Calculations on MoCl5 adsorbed on a full inhibitor layer of (tert-butyl)(dimethylamino)dimethylsilane (bound by SiMe2(tBu)(NMe2) + H* → SiC6H15* + C2H7N; 2.1 per nm²) on a-SiO2 with a surface OH coverage of 4.1 per nm² (1.45 nm² periodic slab model) with transition-state theory on rev-vdW-DF2//r²SCAN+rVV10 (remark: not checked against measurements; one patch of a glass that a learned potential made; the slab has a lower form; with estimated vibrations) yield a Arrhenius activation energy of molecular desorption (400 °C) of 0.51 eV, a log10 of the rate constant of molecular desorption in s⁻¹ (250 °C) of 11.6 and a log10 of the rate constant of molecular desorption in s⁻¹ (400 °C) of 12.7.
Calculations on tricarbonyl(trimethylenemethane)ruthenium adsorbed on a full inhibitor layer of 2,2,6,6-tetramethyl-3,5-heptanedione (enol) (bound by Hthd → C11H19O2* + ½ H2; 1.9 per nm²), less one molecule per cell, on clean Ru(0001) (1.57 nm² periodic slab model) with transition-state theory on optB88-vdW//r²SCAN+rVV10 (remark: not checked against measurements; with estimated vibrations) yield a Arrhenius activation energy of molecular desorption (250 °C) of 1.21 eV, a log10 of the rate constant of molecular desorption in s⁻¹ (150 °C) of 3.7, a log10 of the rate constant of molecular desorption in s⁻¹ (250 °C) of 6.5 and a log10 of the rate constant of molecular desorption in s⁻¹ (350 °C) of 8.4.
With transition-state theory on HSE06-D3(BJ)//r²SCAN+rVV10, we obtain for MoCl5 adsorbed on a full inhibitor layer of aniline (bound by aniline + OH* → C6H6N* + H2O; 4.5 per nm²), less one molecule per cell, on a-Al2O3 with a surface OH coverage of 7.2 per nm² (1.11 nm² periodic slab model) (remark: not checked against measurements; one patch of a glass that a learned potential made; the adsorbed precursor has a lower state, perhaps behind a barrier; the slab has a lower form; with estimated vibrations) a Arrhenius activation energy of molecular desorption (400 °C) of 0.60 eV, a log10 of the rate constant of molecular desorption in s⁻¹ (250 °C) of 10.7, a log10 of the rate constant of molecular desorption in s⁻¹ (400 °C) of 12.1 and a log10 of the rate constant of molecular desorption in s⁻¹ (550 °C) of 12.9.
With transition-state theory on optB88-vdW//r²SCAN+rVV10, we obtain for butanethiol adsorbed on monoclinic HfO2(001) (aminated, bridging NH2: 3.8 nm⁻², bridging OH: 3.8 nm⁻²) (1.06 nm² periodic slab model) (remark: not checked against measurements; the slab has a lower form) a Arrhenius activation energy of molecular desorption (250 °C) of 0.76 eV, a log10 of the rate constant of molecular desorption in s⁻¹ (150 °C) of 8.7, a log10 of the rate constant of molecular desorption in s⁻¹ (250 °C) of 10.4, a log10 of the rate constant of molecular desorption in s⁻¹ (350 °C) of 11.6 and a log10 of the rate constant of molecular desorption in s⁻¹ (450 °C) of 12.4.